Simulation summary

PtCoMoV in Pmmm, No. 47 by r²SCAN → mean atomic volume 13.5 Å³/atom
UTl<sub>2</sub>S<sub>2</sub>Br<sub>4</sub> in C2/m, No. 12 by r²SCAN+rVV10 → mean atomic volume 30.7 Å³/atom
CuRbF<sub>3</sub> in P4/mbm, No. 127 by r²SCAN → mean atomic volume 14.2 Å³/atom
Ga<sub>2</sub>Co<sub>3</sub>Mn in Cmmm, No. 65 by r²SCAN → mean atomic volume 11.8 Å³/atom